{"formula": "monoclinic HfO2", "sg": "P21/c", "case": "Si on Hf's site next to interstitial N, charge +3, C1 symmetry, local vibrational mode: the highest of 4", "xc": "r2SCAN meta-GGA", "remark": "its lab check passed, but had no case like this", "ν_harm(¹⁵N) − ν_harm(¹⁴N) for isotopic substitution of the defect N [cm^-1]": -27.6, "change in harmonic wavenumber when the defect's silicon-28 atom is replaced by silicon-30 [cm^-1]": -1.2}
{"formula": "diamond cubic Si", "case": "interstitial hydrogen neighboring interstitial hydrogen, charge 0, nearly D2d symmetry, local vibrational mode: the highest of 4, mainly a stretch of H-H", "xc": "r2SCAN meta-GGA", "Δω_harm (H → D at both defect H atoms) [cm^-1]": -1108.1, "harmonic isotopic frequency ratio ω_H/ωD (D substituted at both H sites of the defect)": 1.414}
{"formula": "4H-SiC", "case": "phosphorus substituting for silicon neighboring a native carbon interstitial, 4H polytype, charge -1, C1 but nearly Cs symmetry, local vibrational mode: the 2nd highest of 3, shared by the defect's C and P", "xc": "r2SCAN meta-GGA", "harmonic vibrational frequency shift on substituting ¹³C for the defect's ¹²C [cm^-1]": -16.2, "¹²C→¹³C isotope shift of the harmonic frequency for one C atom 1.45 Å from the defect's C [cm^-1]": -15.0}